DFT results

[r²SCAN] NbV2Ru3 [Pmma, orthorhombic], 99Ru Mössbauer spectroscopy: mean isomer shift against Ru metal = 0.05 mm/s
[r²SCAN] Ca2Pt3Sn [R-3m, rhombohedral]: width of hyperbolic range = 0.00 eV, mean interband ε2 from 800 to 2500 nm = 40
[r²SCAN] Ti6Rh2N [P21/c, monoclinic]: formation energy = -0.81 eV per atom
[r²SCAN+rVV10] La2AsIBr [P3m1]: volume = 34.4 Å³ per atom
[r²SCAN shifted to the HSE06 gap] Li4GeTcO6 [C2]: refractive index at 589 nm (perpendicular to the ab plane) = 1.93, refractive index at 589 nm (at 25° from b) = 2.05, refractive index at 589 nm (at 25° from a) = 2.10
[r²SCAN] Zr2CoP2 [P63/mmc, hexagonal]: states at the Fermi level = 0.25 per eV per atom
[r²SCAN] TiFeCoSi [F-43m, cubic]: formation energy = -0.57 eV per atom
[r²SCAN shifted to the HSE06 gap with spin–orbit coupling] CaAgBiTe3 [P21/m]: calculated onset above band gap = 0.28 eV, onset of direct absorption at 10 per μm = 1.39 eV, direct absorption at 589 nm = 43 per μm, efficiency of an ideal solar cell 0.5 μm thick by direct absorption = 16.2 %
[r²SCAN+rVV10] KCdInBr6 [P-31c, trigonal]: quadrupole coupling size (Br) = 163 MHz, highest NQR line (Br) = 90.9 MHz
[r²SCAN] Li2ScInO4 [P2/m, monoclinic]: nearest neighbours (Sc–O) = 2.12 Å, nearest neighbours (In–O) = 2.17 Å, nearest neighbours (Li–O) = 2.20 Å
[r²SCAN+rVV10] SrCaPtAl [R3m, rhombohedral]: volume = 31.2 Å³ per atom
[r²SCAN+U+rVV10] CoCl3F4 [P-1, triclinic]: magnetic moment = 0.00 μB per atom
[r²SCAN+rVV10] Ba2AgAuBi2 [P-6m2]: states at the Fermi level per eV per atom of its element (Ba 5d) = 0.014, states at the Fermi level per eV per atom of its element (Ag 4d) = 0.006, states at the Fermi level per eV per atom of its element (Au 5d) = 0.015, states at the Fermi level per eV per atom of its element (Bi 6s) = 0.003, states at the Fermi level per eV per atom of its element (Bi 6p) = 0.052
[r²SCAN] CaPtAl6 [P4/mmm, tetragonal]: field gradient Vzz (Ca) = 1.75 ×10²¹ V/m², field gradient's asymmetry (Ca) = 0.00, quadrupole coupling size (Ca) = 1.73 MHz, highest NQR line (Ca) = 0.370 MHz
[r²SCAN+rVV10] FrK4Br5 [Immm, orthorhombic]: mean Bader basin volume (Fr) = 43.0 Å³, mean Bader basin volume (K) = 22.9 Å³, mean Bader basin volume (Br) = 48.9 Å³
[r²SCAN] Zr7Ag [Fm-3m, cubic]: states at the Fermi level per eV per atom of its element (Zr 4d) = 1.69, states at the Fermi level per eV per atom of its element (Ag 4d) = 0.14
[r²SCAN] CaGaGe3 [P21/m, monoclinic]: resistivity times mean free path along worst axis = 63.6 ×10⁻¹⁶ Ω m²
[HSE06] K2HgSnS4 [C2]: calculated least direct gap = 3.05 eV, calculated band gap with spin-orbit coupling = 2.74 eV, calculated least direct gap with spin-orbit coupling = 3.05 eV
[r²SCAN] LiCu6Al6 [Immm, orthorhombic]: nearest neighbours (Cu–Cu) = 2.47 Å, nearest neighbours (Cu–Al) = 2.50 Å, nearest neighbours (Li–Al) = 2.89 Å
[r²SCAN+rVV10 shifted to the HSE06 gap] C13H9Cl2N5OS2 [P-1]: onset of direct absorption at 1 per μm = 4.06 eV, calculated onset above band gap = 0.19 eV, onset of direct absorption at 10 per μm = 4.44 eV, direct absorption at 589 nm = 0.00 per μm, efficiency of an ideal solar cell 0.5 μm thick by direct absorption = 0.0 %
[r²SCAN] GaGeV8S16 [P-4m2, tetragonal]: magnetic moment = 0.19 μB per atom
[r²SCAN+rVV10] C4H12Cu2F4N2O4 [C2/c, monoclinic]: bulk modulus = 21 GPa
[r²SCAN] BaMg9Zn3 [C2/m, monoclinic]: absorption of a small sphere in water (400 to 700 nm) = 10 μm²/μm³, absorption of a small sphere in water (700 to 1350 nm) = 2.4 μm²/μm³
[r²SCAN] HfPtCuAl [F-43m, cubic]: electrons per atom (filled shells, Al 3p) = 2.6, band centre from the Fermi level (filled shells, Al 3p) = -3.65 eV
[r²SCAN] YbRuRhGe2 [I-4m2]: states at the Fermi level per eV per atom of its element (Yb 5d) = 0.25, states at the Fermi level per eV per atom of its element (Yb 4f) = 2.56, states at the Fermi level per eV per atom of its element (Ru 4d) = 0.52, states at the Fermi level per eV per atom of its element (Rh 4d) = 0.23, states at the Fermi level per eV per atom of its element (Ge 4s) = 0.027, states at the Fermi level per eV per atom of its element (Ge 4p) = 0.15
[r²SCAN+rVV10] Sr6Sb2AsS [P21/c, monoclinic]: net spin moment (with spin-orbit coupling) = 0.97 μB per formula unit
[r²SCAN+rVV10] C11H16N2O2S [P-1, triclinic]: volume = 8.4 Å³ per atom
[r²SCAN] CaLa5Au6 [Immm, orthorhombic]: plasma frequency = 4.05 eV, rms Fermi velocity = 4.65 ×10⁵ m/s, resistivity times mean free path = 15.0 ×10⁻¹⁶ Ω m², lowest plasma frequency = 3.82 eV, highest plasma frequency = 4.29 eV, resistivity times mean free path along best axis = 13.4 ×10⁻¹⁶ Ω m²
[r²SCAN+U] K2Ni2Mo3O12 [P21/c, monoclinic]: electrons per atom (filled shells, O 2p) = 4.9, band centre from the valence band top (filled shells, O 2p) = -2.44 eV
[r²SCAN] HfCo6As4 [P-6m2, hexagonal]: calculated band gap with spin-orbit coupling = 0.00 eV
[r²SCAN] SrPdIrO6 [P-31c, trigonal]: shear modulus = 41.7 GPa, Young's modulus = 110 GPa, Poisson ratio = 0.32, density = 6.38 g/cm³, hydrostatic bulk modulus = 95.1 GPa, universal anisotropy index = 0.72
[r²SCAN] ScFe2B6 [Immm, orthorhombic]: plasma frequency = 1.93 eV, rms Fermi velocity = 2.15 ×10⁵ m/s, resistivity times mean free path = 30.9 ×10⁻¹⁶ Ω m², lowest plasma frequency = 1.82 eV, highest plasma frequency = 2.08 eV, resistivity times mean free path along best axis = 25.8 ×10⁻¹⁶ Ω m²